| formula | theory | remark | result |
|---|---|---|---|
| Cu3Au(110)/HfS3(001) | r²SCAN+rVV10 with HSE06 band edges | this method failed a lab check: a barrier's change between two metals on one substrate | φ_Bn 0.69 eV; φ_Bp 1.24 eV |
| Ge(110)/YRh interface | r²SCAN with HSE06 band edges | this method failed its lab check | φ_Bn 0.70 eV; φ_Bp -0.04 eV |
| a-Sm0.9Nb0.1O1.16N0.29/GaN stack | r²SCAN with hybrid band edges | a learned potential made the glass; this method failed a lab check: barrier for electrons; 4f levels left out | electron tunneling barrier 1.345 eV |
| Cr(110)/t-HfO2(100) | r²SCAN+rVV10 with HSE06 band edges | this method failed a lab check: a barrier's change between two metals on one substrate | φ_Bn 1.11 eV; φ_Bp 5.19 eV |
| 4H-SiC(000-1)/Sc2Pt interface | r²SCAN with HSE06 band edges | this method failed its lab check | φ_Bn 1.32 eV; φ_Bp 1.81 eV |
| 4H-SiC(0001)/CrB2 interface | r²SCAN with HSE06 band edges | this method failed its lab check | φ_Bn 0.94 eV; φ_Bp 2.19 eV |
| P213 PtAl(111) on P-3m1 CaO2H2(0001) | r²SCAN+rVV10 with HSE06 band edges | this method failed a lab check: a barrier's change between two metals on one substrate | φ_Bn 2.05 eV; φ_Bp 4.09 eV |
| Pd(111) on C(001) (diamond structure) | r²SCAN+rVV10 with HSE06 band edges | - | φ_Bn 4.34 eV |
| AlGaN2(0001)/MgB2 interface | r²SCAN with HSE06 band edges | this method failed its lab check | φ_Bn 1.37 eV; φ_Bp 2.82 eV |
| La(111)/YF3(010) (β-YF3 type) interface | r²SCAN+rVV10 with HSE06 band edges | - | φ_Bn 2.50 eV |
| WC(11-20)/K2Se3(110) | r²SCAN+rVV10 with HSE06 band edges | this method failed a lab check: a barrier's change between two metals on one substrate | φ_Bn 1.07 eV; φ_Bp 0.42 eV |
| amorphous TiZrO4 on InAlAs2 | r²SCAN with hybrid band edges | a learned potential made the glass; this method failed its lab check | electron tunneling barrier 0.778 eV; hole tunneling barrier 2.897 eV |
| Pm-3m TaIr3(100) on P4/nmm SnO(001) | r²SCAN+rVV10 with HSE06 band edges | this method failed a lab check: a barrier's change between two metals on one substrate | φ_Bn -0.37 eV; φ_Bp 0.61 eV |
| Au(111) on BN(110) (zinc blende structure) | r²SCAN+rVV10 with HSE06 band edges | - | φ_Bn 2.31 eV |
| monolayer α-In2Se3 (tetrahedral In down) on Pd(100) | r²SCAN+rVV10 with HSE06 band edges | the sheet didn't stay whole; this method failed a lab check: a barrier's change between two contacts, against spectra | φ_Bn 0.208 eV; φ_Bp 1.329 eV |
| Fd-3m YRh2(110) on P213 FeSi(110) | r²SCAN+rVV10 with HSE06 band edges | this method failed a lab check: a barrier's change between two metals on one substrate | φ_Bn 0.78 eV; φ_Bp 0.68 eV |